With DD-PBE0 on HSE06 geometries, we obtain for a scandium–lanthanum defect pair (Sc_Zr–La_Zr) in monoclinic ZrO2 (charge -1, spin 1/2, about C1 symmetry, nucleus: Zr with 7 O at 2.02 to 2.37 Å, 2.09 Å from the atom with the most spin) (remark: this charge is never the stable one; the isotropic part is numerically unsure by about 3 MHz; the isotropic part lacks core polarization) an isotropic component of the ⁹¹Zr hyperfine tensor of 13.2 MHz.